First-principles data

With Boltzmann equation in r2SCAN+U, we obtain for BiCo2BP2O10 (P2_1/m) (remark: without scattering by spins) a ratio of maximum to minimum directional lattice thermal conductivity at room temperature from the Boltzmann transport equation with r2SCAN+U of 1.23, a r2SCAN+U phonon thermal conductivity at room temperature in the direction of poorest heat conduction of 3.15 W/mK and a Tr(κ_ph)/3 at room temperature from the phonon Boltzmann equation at the r2SCAN+U level of 3.48 W/mK.
Calculations on monoclinic Sr2CaWO6 with HSE06, on the structure from r2SCAN yield an ion-clamped dielectric constant from the HSE06 hybrid functional of 3.78.
Calculations on RbCuHfTe3 (P2_1/m) with hybrid DFT (HSE06) yield a calculated band gap of 0.72 eV.
With DFT (r2SCAN), we obtain for MnPd6Zn5 (Cmmm) a bulk modulus B_0 of 157 GPa.
Calculations on the (111) surface of SrNi2P4 (Fddd) (no spin) with DFT (r2SCAN) yield a workfunction of 3.28 eV.
With DFT (r2SCAN), we obtain for BaNiGe (Pnma) a spread of the SC gap Δ(k) over the FS (r2SCAN, incl. any SOC correction) of 99 %, a clean-limit λ_L (r2SCAN, SOC-corrected where applicable) of 131 nm, a coherence length ξ of the defect-free superconductor from r2SCAN, with any correction for spin-orbit interaction of 184 nm, a λ_ep⟨(ħω)²⟩ in r²SCAN, including any correction for spin–orbit coupling of 105 meV² and an Allen-Dynes logarithmic average frequency ω_ln (r2SCAN, any SOC correction included) of 11.1 meV.
Calculations on AlVO4 (P-1) with r2SCAN+U yield an enthalpy of formation of -2.79 eV/atom.
Calculations on the (0001) surface of Ca3Bi2Te6 (R-3m) with DFT (r2SCAN) yield an E_surf of 0.04 J m⁻².